Simulation summary

Formula	System	Theory	Remark	Result
CuBiP₂Se₆ monolayer, CuInP₂S₆ structure type	undistorted form, cell fixed to the polar phase	r2SCAN	not checked against measurements	total energy minus that of the polar form 153.48 meV per 10-atom cell
CuBiP₂S₆ monolayer, CuInP₂S₆ structure type	undistorted form, cell fixed to the polar phase	HSE06 on r²SCAN+rVV10 geometries	not checked against measurements	total energy minus that of the polar form 229.77 meV per 10-atom cell
a CuInP2S6-type monolayer of AgLaP2Se6	in a form with no polar shift, on the polar form's lattice	r2SCAN	not checked against measurements	total energy minus that of the polar form 94 meV per 10-atom cell
CuSbP₂Se₆ monolayer, CuInP₂S₆ structure type	lowest form kept from a search in a 1×2 cell, on the polar form's lattice, space group P21	r²SCAN+rVV10	not checked against measurements; only roughly relaxed, and may have returned to the polar or another known form	total energy minus that of the polar form -73 meV per 10-atom cell; size of the electrostatic potential jump across it 0.00 V; vertical distance between the topmost and bottommost atoms 3.96 angstrom
CuYP₂Se₆ monolayer, CuInP₂S₆ structure type	undistorted form, cell fixed to the polar phase	r²SCAN+rVV10	not checked against measurements	total energy minus that of the polar form 65.16 meV per 10-atom cell